DFT results

We ran PBEsol on arsenic replacing tin in trigonal LaIrSn in P31m, no. 157 (1 out of 9) and found that its mean density of states in a window of roughly ±0.4 eV centred on EF is 0.538 states/eV per atom.
When tetragonal Cu2PtNiAl4 in P4/mmm, no. 123 is calculated with HSE06, the mean density of states in a window of roughly ±0.4 eV centred on EF is 0.185 states/eV per atom and the enthalpy of mixing ΔH_mix from the P4/mmm end members Pt3NiAl4 and Cu3NiAl4 is -37.03 meV atom⁻¹.